[DFT-r2SCAN] ScInSiGeO₇ (space group P1) (remark: doubtful: it includes the strain energy of another functional's geometry): excess enthalpy over a mechanical mixture of C2 ScInSi₂O₇ and C2 ScInGe₂O₇ = 4.970 meV per atom